formula, case, theory, remark, result
reaction Al(acac)* → Al* + acac* on Al/Ir-terminated IrAl(110), acac: acetylacetonate, rev-vdW-DF2, this method missed its lab check, "forward barrier E_a,fwd, referenced to the adsorbed reactant 2.46 eV"
the reaction cyclo[CH2CH2CH2CH2CH2CH2]* → cyclo[CH2CH2CH2CH2CH2CH]* + H* on Al-terminated γ-TiAl(110), -, r2SCAN+rVV10//rev-vdW-DF2, the same calculation in rev-vdW-DF2 missed its lab check; the slab's lower magnetic state isn't used, "forward barrier E_a,fwd, referenced to the adsorbed reactant 1.51 eV; apparent activation energy relative to the gas-phase reactant 1.15 eV"
Al(CH3)2Cl2* → Al(CH3)2Cl* + Cl* on the Al-terminated RuAl(100) surface, -, RPBE//rev-vdW-DF2, the top lies below the separated reactants or products, "forward barrier E_a,fwd, referenced to the adsorbed reactant -0.08 eV"
reaction Al(iPr-amd)Cl2* → Al(iPr-amd)Cl* + Cl* on Al/Ni-terminated NiAl(110), "iPr-amd: N,N'-diisopropylacetamidinate", rev-vdW-DF2, this method missed its lab check, "forward barrier E_a,fwd, referenced to the adsorbed reactant 0.11 eV; apparent activation energy relative to the gas-phase reactant -1.07 eV"
the reaction Rh(CH2CHCH2)3* → Rh(CH2CHCH2)2(CH2CHCH)* + H* on Rh(111) precovered with 3.8 NH per nm², 1.57 nm² cell, optB88-vdW//rev-vdW-DF2, the same calculation in rev-vdW-DF2 missed its lab check on clean surfaces' barriers, "forward barrier E_a,fwd, referenced to the adsorbed reactant 1.01 eV"
"splitting of adsorbed SiCl3N(C(CH3)(NCH3))(CH3) into surface-bound SiCl3 and N,N'-dimethylacetamidinate fragments on the NiSi2(111) face terminated by silicon", "Me-amd: N,N'-dimethylacetamidinate", rev-vdW-DF2, "this method missed its lab check; a lower, chelated state may have been missed; only an estimate, as no saddle converged", "forward barrier E_a,fwd, referenced to the adsorbed reactant 0.99 eV"
elementary step CH2* + * → CH* + H* on Mo(110), -, rev-vdW-DF2, this method missed its lab check, "forward barrier E_a,fwd, referenced to the adsorbed reactant 0.17 eV"
elementary step CHCHCH* → C2H2* + CH* on RhAl(110) with mixed Al/Rh termination, -, r2SCAN+rVV10//rev-vdW-DF2, "the same calculation in rev-vdW-DF2 missed its lab check; the saddle has no imaginary mode on a rigid slab; the barrier may be too low, as DFT didn't follow the whole path", "forward barrier E_a,fwd, referenced to the adsorbed reactant 1.29 eV"
elementary step CH3CH2CH3* + * → CH3CH2CH2* + H* on Ni(111), -, RPBE//rev-vdW-DF2, "the reactant is unbound in this method, so this means little", "forward barrier E_a,fwd, referenced to the adsorbed reactant 1.07 eV"
"surface reaction CH3NH_ads → CH3_ads + NH_ads on C54 TiSi2(111), Si termination", -, RPBE//rev-vdW-DF2, -, "forward barrier E_a,fwd, referenced to the adsorbed reactant 1.85 eV"
the reaction SiFI2* → SiI2* + F* on Co/Si-terminated CoSi(100), -, rev-vdW-DF2, this method missed its lab check, "forward barrier E_a,fwd, referenced to the adsorbed reactant 1.62 eV"
the reaction CCCCHO* → CCCCO* + H* on Ru(10-11), -, rev-vdW-DF2, this method missed its lab check, "forward barrier E_a,fwd, referenced to the adsorbed reactant 0.80 eV"
elementary step BHF* + * → BH* + F* on Ir(111), -, r2SCAN+rVV10//rev-vdW-DF2, "the same calculation in rev-vdW-DF2 missed its lab check; only an estimate, as no saddle converged", "forward barrier E_a,fwd, referenced to the adsorbed reactant 0.78 eV"
reaction (EtCp)* → cyclo[C(CHCH3)CHCHCHCH]* + H* on Al/Co-terminated CoAl(110), -, optB88-vdW//rev-vdW-DF2, the same calculation in rev-vdW-DF2 missed its lab check, "forward barrier E_a,fwd, referenced to the adsorbed reactant 0.34 eV"
Al(CH3O)I* → Al(CH3O)* + I* on the Al-terminated Al3Ta(110) surface, -, optB88-vdW//rev-vdW-DF2, the same calculation in rev-vdW-DF2 missed its lab check; the surface itself rearranges, "forward barrier E_a,fwd, referenced to the adsorbed reactant 0.76 eV"
SiH3Br* → SiH3* + Br* on the Si-terminated Mo3Si(110) surface, -, rev-vdW-DF2, this method missed its lab check; it probably has a faster way to split, "forward barrier E_a,fwd, referenced to the adsorbed reactant 0.13 eV; apparent activation energy relative to the gas-phase reactant -1.51 eV"
reaction Ta((CH3)3CNH)(NH2)* → Ta((CH3)3CNH)(NH)* + H* on N-terminated ε-TaN(10-11), -, optB88-vdW//rev-vdW-DF2, the same calculation in rev-vdW-DF2 missed its lab check, "forward barrier E_a,fwd, referenced to the adsorbed reactant 1.08 eV"
"CH2CHCH* → C2H2* + CH2* over the Si-terminated (011) facet of RhSi (MnP-type structure, b < a < c)", -, optB88-vdW//rev-vdW-DF2, the same calculation in rev-vdW-DF2 missed its lab check, "forward barrier E_a,fwd, referenced to the adsorbed reactant 1.75 eV"
reaction Cu(iPr-amd)* → Cu(CH3CH(CH3)NC(CH3)NC(CH3)CH3)* + H* on Cu(111), "iPr-amd: N,N'-diisopropylacetamidinate", RPBE//rev-vdW-DF2, -, "forward barrier E_a,fwd, referenced to the adsorbed reactant 0.73 eV; apparent activation energy relative to the gas-phase reactant -0.45 eV"
the reaction CH3CH2CH2N(CH3)CH3* → CH3CHCH2N(CH3)CH3* + H* on Al-terminated θ-CuAl2(001), -, RPBE//rev-vdW-DF2, -, "forward barrier E_a,fwd, referenced to the adsorbed reactant 1.50 eV; apparent activation energy relative to the gas-phase reactant 1.43 eV"
the reaction SiCl2SiCl3* → SiCl3* + SiCl2* on Ni/Si-terminated NiSi(111), -, RPBE//rev-vdW-DF2, an earlier saddle may be higher, "forward barrier E_a,fwd, referenced to the adsorbed reactant 0.91 eV"
surface reaction SiHCl2* → SiHCl* + Cl* on the Si-terminated IrSi(011) surface (axes b < a < c), -, r2SCAN+rVV10//rev-vdW-DF2, the same calculation in rev-vdW-DF2 missed its lab check, "forward barrier E_a,fwd, referenced to the adsorbed reactant 0.10 eV"
surface reaction cyclo[C(CH2CH3)CH2CH2CH2CH2]* → cyclo[C(CH2CH3)CH2CH2CH2CH]* + H* on a CsCl-type RuSi(110) surface terminated by both Ru and Si, -, RPBE//rev-vdW-DF2, -, "forward barrier E_a,fwd, referenced to the adsorbed reactant 0.12 eV"
the reaction CH3C(CH)CH3* → CH3C(CH)CH2* + H* on Si-terminated hexagonal MoSi2(10-11), -, rev-vdW-DF2, "this method missed its lab check; the barrier may be too low, as DFT didn't follow the whole path", "forward barrier E_a,fwd, referenced to the adsorbed reactant 1.11 eV"